Simulation summary

We ran HSE06 on r²SCAN geometries on an H atom (neighbours Zn at 1.78 Å (which has 3 O); nearest O at 2.42 and 2.65 Å; H at 2.17 Å) with the most spin in its sphere at an O vacancy holding two H (charge +1; as two H on metals; the missing O was bonded to 1 In and 3 Zn; nearest metals Zn at 1.8 Å, In at 2.0 Å, Zn at 2.1 Å, Zn at 3.0 Å and Zn at 3.1 Å) in a-InGaZnO4 at a low density of 4.75 g/cm³ (remark: a learned potential made the glass; the structure isn't a minimum in HSE06; this form is never the stable one in HSE06) and found that its ¹H a_iso is 1104 MHz, its ¹H hyperfine interaction along the principal axis of weakest coupling is 1101 MHz, its ¹H hyperfine coupling tensor principal component (intermediate in magnitude) is 1103 MHz and its principal value of A(¹H) with the largest magnitude is 1107 MHz.
We ran r2SCAN on an H atom (neighbours In at 1.78 Å (which has 4 O), Zn at 1.89 Å (3 O); nearest O at 2.44 and 2.50 Å) at an O vacancy holding one H (charge 0; as H on metal; the missing O was bonded to 2 In, 1 Ga and 1 Zn; nearest metals In at 1.9 Å, Zn at 2.0 Å, Ga at 2.6 Å, In at 2.6 Å and Zn at 3.0 Å) in amorphous In-Ga-Zn-O (In:Ga:Zn = 1:3:6) (remark: not checked against measurements; a learned potential made the glass; this form is never the stable one in HSE06) and found that its ¹H a_iso is 17.4 MHz, its ¹H hyperfine interaction along the principal axis of weakest coupling is 16.3 MHz, its ¹H hyperfine coupling tensor principal component (intermediate in magnitude) is 16.8 MHz and its principal value of A(¹H) with the largest magnitude is 19.1 MHz.
When an H atom (neighbours Ga at 1.59 Å (which has 3 O), In at 1.97 Å (5 O); nearest O at 2.64 and 2.69 Å) at an O vacancy holding one H (charge 0; as H on metal; the missing O was bonded to 1 In and 2 Ga; nearest metals Ga at 1.9 Å, In at 2.1 Å, Ga at 2.6 Å, Zn at 2.7 Å and In at 3.3 Å) in amorphous In-Ga-Zn oxide (In:Ga:Zn = 1:2:1) is calculated with HSE06 on r²SCAN geometries (remark: not checked against measurements; a learned potential made the glass; this form is never the stable one in HSE06), the ¹H a_iso is 7.5 MHz, the ¹H hyperfine interaction along the principal axis of weakest coupling is 4.6 MHz, the ¹H hyperfine coupling tensor principal component (intermediate in magnitude) is 5.6 MHz and the principal value of A(¹H) with the largest magnitude is 12.2 MHz.
We ran r2SCAN on an H atom (neighbours Zn at 1.65 Å (which has 3 O), In at 2.16 Å (4 O); nearest O at 2.81 and 2.87 Å) at an O vacancy holding one H (charge 0; as H on metal; the missing O was bonded to 1 In, 1 Ga and 1 Zn; nearest metals Zn at 1.9 Å, In at 2.2 Å, Ga at 2.9 Å, Zn at 3.3 Å and Zn at 3.7 Å) in amorphous In-Ga-Zn-O (In:Ga:Zn = 1:3:2) (remark: not checked against measurements; a learned potential made the glass; this form is never the stable one in HSE06) and found that its ¹H a_iso is 98 MHz, its ¹H hyperfine interaction along the principal axis of weakest coupling is 94.0 MHz, its ¹H hyperfine coupling tensor principal component (intermediate in magnitude) is 95.0 MHz and its principal value of A(¹H) with the largest magnitude is 104 MHz.